Computed values

compound & symmetry & case & method & remark & result \\
\hline
EuCoF6 & P-1 & - & HSE06 & - & sizes of the largest moments within atomic spheres (Eu) 5.85 μB; sizes of the largest moments within atomic spheres (Co) 3.22 μB; sizes of the largest moments within atomic spheres (F) 0.12 μB \\
AgNi2TeO6 & P1 & - & r2SCAN+U & - & rms displacement along one axis at 0 K (Ag) 0.036 Å; rms displacement along one axis at 0 K (Ni) 0.040 Å; rms displacement along one axis at 0 K (Te) 0.029 Å; rms displacement along one axis at 0 K (O) 0.055 Å \\
Rb$_{2}$IrF$_{6}$ & P-3m1, #164 & - & r2SCAN & - & sizes of spin moments (with spin-orbit coupling, Ir) 0.05 μB \\
Ba$_{2}$NiIrSi$_{2}$ & P-4m2, #115 & recoil-free γ-ray resonance absorption by iridium-193 & r2SCAN+rVV10 & - & quadrupole splitting (Ir) -0.62 mm/s; field gradient Vzz (Ir) -4.05 ×10²¹ V/m²; field gradient's asymmetry (Ir) 0.00 \\
Ba$_{4}$Ti$_{3}$O$_{10}$ & Fmm2, #42 & Ba self-interstitial, in the growth that favours it most & r2SCAN with HSE06 band edges & further charges may be stable & formation energy with Fermi level at valence band top (charge +2) -1.35 eV \\
K$_{2}$AgAuO$_{4}$ & Amm2, #38 & recoil-free γ-ray resonance absorption by gold-197 & r2SCAN & - & quadrupole splitting (Au) -1.39 mm/s; field gradient Vzz (Au) -11.9 ×10²¹ V/m²; field gradient's asymmetry (Au) 0.79 \\
Sr$_{2}$Ir$_{2}$CuSi$_{3}$ & Amm2, #38 & - & r2SCAN & - & energy above hull 38 meV/atom \\
TiRhIrIn & I-4m2 & - & r2SCAN & - & field gradient Vzz (Rh) 1.90 ×10²¹ V/m² \\
Ba$_{3}$Zn & P4/mmm, #123 & - & r2SCAN & - & volume 49.4 Å³ per atom \\
YFe$_{2}$Si$_{2}$ & I4/mmm, #139 & - & r2SCAN + SOC & - & orbital moments (spins along c, Y) 0.004 μB; orbital moments (spins along c, Fe) 0.066 μB; orbital moments (spins along c, Si) -0.001 μB; orbital moments (spins along a, Y) 0.011 μB; orbital moments (spins along a, Fe) 0.065 μB; orbital moments (spins along a, Si) -0.002 μB \\
FePS & Pmn21 & - & r2SCAN + SOC & - & magnetic anisotropy constant 0.074 MJ/m³; magnetic anisotropy energy 0.019 meV per magnetic atom \\
La$_{3}$Al$_{5}$S$_{12}$ & Ia-3d, #230 & at 300 K & r2SCAN & - & frequency below which heat is carried in 100 nm grains (50%) 46 cm-1; frequency below which heat is carried in 100 nm grains (90%) 193 cm-1 \\
antiperovskite Sr$_{3}$GeO & Pnma, #62 & - & HSE06 + SOC & - & undoped carriers of each sign (300 K) 5.8e+12 per cm³ \\
BaSrAu & I4mm, #107 & - & r2SCAN+rVV10 & - & resistivity times mean free path along worst axis 34.3 ×10⁻¹⁶ Ω m² \\
magnesium selenate & Pnma, #62 & C dopant on an O site, site 8d at 0.12 0.05 0.33, in equilibrium with the phases into which the crystal would decompose & r2SCAN with HSE06 band edges & - & formation energy with Fermi level at valence band top (charge +3) 0.20 eV \\
Fe(SO$_{4}$)$_{2}$ & P-1, #2 & - & r2SCAN+rVV10 & - & volume 11.9 Å³ per atom \\
Na$_{3}$Au$_{2}$Sn$_{4}$ & C2/m, #12 & - & r2SCAN & - & field gradient Vzz (Au) 39.0 ×10²¹ V/m²; field gradient's asymmetry (Au) 0.08; quadrupole coupling size (Au) 515 MHz; highest NQR line (Au) 258 MHz \\
Pnna SnWO4(010) on P2/c NiWO4(120) & - & - & r2SCAN+rVV10 & - & interface dipole -0.80 eV \\
CuAu-ordered Ga$_{2}$AsP & - & Mn dopant on a Ga site, in the growth that favours it most & r2SCAN with HSE06 band edges & - & formation energy with Fermi level at valence band top (charge +1) 1.32 eV; formation energy with Fermi level at valence band top (charge 0) 0.99 eV; formation energy with Fermi level at valence band top (charge -1) 1.48 eV \\
Tl$_{2}$NiI$_{2}$Cl$_{2}$ & Fmmm, #69 & - & HSE06 & - & computed band gap 1.67 eV \\
ZnNiP$_{4}$O$_{12}$ & C2/c, #15 & at 300 K & r2SCAN+U & - & four phonon percent of heat carrying phonons scattering 12; tunnelling percent of conductivity 17 \\
BiMgIO$_{6}$ & P312, #149 & - & r2SCAN & - & rms displacement at 298 K (O, c) 0.091 Å; rms displacement at 298 K (O, perpendicular to c) 0.084 Å \\
Sc$_{2}$CoCu & P4/mmm, #123 & - & r2SCAN + SOC & - & orbital moments (spins along c, Sc) -0.005 μB; orbital moments (spins along a, Sc) -0.005 μB \\
TlFeW$_{2}$O$_{8}$ & P-3m1, #164 & - & r2SCAN + SOC & - & orbital moments (spins along [−0.10 −0.21 1], Fe) 0.004 μB \\